DFT results

| Compound | Space group | System | Method | Remark | Surface energy [J m-2] |
|---|---|---|---|---|---|
| monoclinic PS₂Se₃Y₆ (010) surface | C2/m | 17.7 Å thick | LDA | doubtful: it includes the strain energy of another functional's geometry | 1.23 |
| trigonal Au₂CoCuSn₄ (112̄0) surface | P3m1 | 4.1 Å thick | PBEsol | - | 0.93 |
| tetragonal NbPt₈ (001) surface | I4/mmm | 5.9 Å thick | PBEsol | - | 2.49 |
| hexagonal Au₂U (101̄0) surface | P6/mmm | 8.3 Å thick | PET-OMat-S (machine-learned potential) | not the ground state | 1.29 |
| TiPdP | Pnma | (001) surface, 10.9 Å film | PBEsol | - | 1.93 |
| tetragonal Ba₂Zn (110) surface | I4/mmm | 14.3 Å thick | HSE06 | doubtful: it includes the strain energy of another functional's geometry | 0.38 |
| monoclinic Cu₂Se₃Te (010) surface | Cc | 5.7 Å thick | r2SCAN | - | 0.19 |
| RbIn4I5 | I4/m | (110) surface, 7.7 Å film | rVV10 | doubtful: it includes the strain energy of another functional's geometry | 0.21 |
| ZrTaC2 | P4/nmm | (100) surface, 8.0 Å film | HSE06 | doubtful: it includes the strain energy of another functional's geometry | 3.43 |
| orthorhombic Pb₄Se₂SnTe₃ (010) surface | Imm2 | 12.6 Å thick | HISS | doubtful: it includes the strain energy of another functional's geometry | 0.10 |
| MgYPt2Si2 | P-3m1 | (11-20) surface, 4.2 Å film | r2SCAN | - | 1.44 |
| rhombohedral Ag₈Cu (0001) surface | R3̄ | 6.9 Å thick | MEAM (force field) | - | 0.84 |